[SevenNet-l3i5 (machine-learned potential)] hexagonal CO2 (carbon dioxide) (P6_222, no. 180): energy relative to the P41212 structure = 197.5 meV/atom